First-principles data

harmonic transition-state theory on optB88-vdW//rev-vdW-DF2 gives SiH₂Cl₂* ⟶ SiHCl₂* + H* on a 7.6 nm⁻² Si-precovered, Si-terminated IrSi(011) surface (b < a < c) (supercell area of 1.57 nm²) (remark: the same calculation in rev-vdW-DF2 missed its lab check on clean surfaces' barriers; a pose with a barely broken bond is lower; an adsorbed state may be short-lived) a 300 °C reverse rate constant per site at unit coverages, log10(k/s⁻¹) of 2.2.